Calculated properties

[vdW-DF] scheelite HfGeO₄, Ir substituting for Hf (IrHf), on 1 of 10 sublattice sites: net spin moment of the cell = 1 μB, largest spin moment on one atom = 0.638 μB
[SCAN+rVV10] rhombohedral Hf₃TiS₈ (R3̄m), La substituting for Hf (LaHf), on 1 of 12 sublattice sites (remark: doubtful: the cell isn't fully relaxed): substitution energy = 1.21 eV
[r2SCAN+D3(BJ)-ATM] Ba6PdAg5 (Cmmm), (010) surface, 16.7 Å film: density of states within about 0.2 eV of the Fermi level = 0.900 states/eV per atom
[MS0] tetragonal Ag₅PO₄Te (P4/nmm), Sb substituting for Te (SbTe), on 1 of 4 sublattice sites (remark: doubtful: it includes the strain energy of another functional's geometry): substitution energy = 0.44 eV
[PBEsol] orthorhombic Mg₂Mn₂TeSe₃ (Fmm2) (remark: not the ground state): bulk modulus = 49 GPa
[HSE06] orthorhombic Cd₃ZnSTeSe₂ (Amm2): computed band gap = 0.91 eV
[HSE06] orthorhombic BeZnS₂ (Pmn2₁), (010) surface plane, slab thickness = 14.5 Å: computed smallest direct gap = 4.023 eV
[LDA] tetragonal Mn₂Pt₃Ni₅ (P4/mmm), Pd substituting for Ni (PdNi) (site 2 of 3), 20% Pd doping: density of states within about 0.4 eV of the Fermi level = 1.396 states/eV per atom, spin polarisation near the Fermi level = -4.23 %, net spin moment of the cell = 8.983 μB, largest spin moment on one atom = 3.215 μB
[PBEsol] monoclinic Mg₂Y₂Cu (C2/c), neutral Y vacancy defect (VY), 30 atoms per supercell: density of states within about 0.4 eV of the Fermi level = 0.861 states/eV per atom
[LDA] CoTi2Si2 (P4/mbm): density of states within about 0.2 eV of the Fermi level = 0.518 states/eV per atom
[HSE06] Pt4Cu (I4/m), (101) surface, 9.8 Å film (remark: doubtful: it includes the strain energy of another functional's geometry): surface energy = 2.19 J/m2
[HSE06] TaMo3Se7Te (Cm), neutral Mo vacancy (next to 5 Se and 1 Te), 24-atom cell: density of states within about 0.4 eV of the Fermi level = 0.275 states/eV per atom
[SevenNet-0 (machine-learned potential)] hexagonal WSi₂, Rh substituting for W (RhW), on 1 of 9 sublattice sites: substitution energy = -0.31 eV
[rVV10] CaMg6Y2 (P6/mmm): density of states within about 0.2 eV of the Fermi level = 0.947 states/eV per atom
[HSE06] CdZn3S3Se (P3m1), neutral S vacancy (next to 3 Cd and 1 Zn), 32-atom cell: computed widest gap near the Fermi level = 2.390 eV, computed gap between filled and empty levels = 2.390 eV
[MEAM (force field)] monoclinic Ti₂Pd₅ (C2/c) (remark: without LO-TO splitting): highest zone-center phonon frequency = 291 cm-1
[v2-sregTM] tetragonal Ti₂W (I4/mmm): density of states within about 0.2 eV of the Fermi level = 1.678 states/eV per atom, mean Fermi velocity = 2.624 10⁵ m/s
[PBEsol] Ru2NiGa3 (P4/mmm): volume = 12.9 Å³/atom
[HSE06] tetragonal FeCo₄Ni₄ (I4/mmm), (001) surface plane, slab thickness = 3.5 Å: largest spin moment on one atom = 3.496 μB
[PBEsol] Hf4Rh3Zn (I4/mmm), (100) surface, 9.2 Å film: density of states within about 0.2 eV of the Fermi level = 0.672 states/eV per atom
[PET-OMat-S (machine-learned potential)] orthorhombic GaAl₇N₈ (Amm2), neutral Ga antisite on the Al site (GaAl) (site 5 of 5), pure-element reservoirs, 64-atom supercell: formation energy = 2.36 eV
[HSE06] hexagonal Sr₃RhIn₃Sn₂ (P6̄2m), (101̄0) surface plane, slab thickness = 13.3 Å: density of states within about 0.2 eV of the Fermi level = 0.528 states/eV per atom
[TPSS] cubic WCr (Pm3̄m), vanadium substituting for W, 25% V doping: density of states within about 0.4 eV of the Fermi level = 0.570 states/eV per atom
[PBEsol] monoclinic Ag₂Al (C2/m): density of states within about 0.2 eV of the Fermi level = 0.279 states/eV per atom